crystal; symmetry; functional; volume [Å³/atom]
CaPt4Ga2; No. 136; r²SCAN; 17.2
K2MgSnTe4; I-42m; r²SCAN+rVV10; 33.8
pyrite-type ZnSe2; No. 205; r²SCANh; 20.8
Nb2OsB2; No. 128; r²SCAN; 11.9
ZnTiNb2O8; No. 3; r²SCAN+rVV10; 10.9
Sr2AuSb; No. 225; r²SCAN+rVV10; 30.1
TiTaSbO6; No. 2; r²SCAN+U; 12.3
LiNiMnO4; Imma; r²SCAN+U; 9.6